formula & system & theory & remark & in-plane IR intensity per cell (x + y) [km/mol] \\
\hline
α-cristobalite SiO2(101) with 4.9 single silanols per nm² & band of the O-H stretch of OH bonded to Si (one mode per cell) at the reacting site before the step O-SiH2I* + H2O → O-SiH2(OH)* + HI (earlier: SiH2I2 binds at O-H and loses I as HI), 1.6 nm² cell & PBEsol & not checked against measurements; rough, from few k-points & 1.8 \\